Computed values

* F5 Ga1 K2 [P4/mmm]: r2SCAN+rVV10 net moment 0.00 μB/atom
* Be1 O4 P1 Rb1 [F-43m]: r2SCAN meta-GGA net moment 0.00 μB/atom
* Ca3La2Sn3 [P63/mcm]: r2SCAN+rVV10 energy of formation -0.82 eV/atom
* Co2RhCl6 [Pnnm]: r2SCAN+rVV10 calculated band gap 0.39 eV
* α-GeTe: r2SCAN+rVV10 calculated least direct gap 0.72 eV
* Li2SrPb [Fm-3m]: r2SCAN meta-GGA energy of formation -0.51 eV/atom
* CsYMgTe2S [Cmcm]: r2SCAN+rVV10 density 4.44 g/cm³, energy above competing phases 40 meV/atom, cohesive energy 4.15 eV/atom
* F9 K3 Ni1 Pd2 [P-3m1]: r2SCAN+U volume 14.6 Å³/atom
* Cs1 Sb1 Zn1 [P63/mmc]: HSEsol calculated band gap 1.06 eV
* Br3 Cs1 Ge1 [Pmn21]: HISS calculated band gap by HISS 4.52 eV, calculated excess of the least direct gap over the band gap by HISS 0.06 eV
* B2 Ca5 Li2 N6 [P2/m]: r2SCAN meta-GGA volume 13.6 Å³/atom
* In2 Li2 Mg1 Pd3 [Pmm2]: the learned potential PET-MAD, at its own relaxed structure and not DFT's volume, as a learned potential alone relaxes it 16.43 Å³ per atom, formation energy, as a learned potential alone relaxes it -0.573 eV per atom, energy above rivals, as a learned potential alone relaxes it 39 meV per atom
* B2 IrAl [Pm-3m]: DFT (PBE) shear modulus 109 GPa, Young's modulus 282 GPa
* Cu2 O3 Zn1 [I-4m2]: r2SCAN meta-GGA energy of formation -1.00 eV/atom
* F1 N1 S1 [P1]: r2SCAN, on the structure from r2SCAN+D4, of the electrons alone refractive index in r2SCAN 1.653, birefringence in r2SCAN 0.449
* Ir2 Mn1 [Pnma], double counting: fixed, kelvin: 600: PBEsol+DMFT at 600 K with a fixed double counting magnetic ions' share of the states at the poorer edge of the gap by DMFT, taken as 0 if there is no gap or a wide band sets it 0.0 %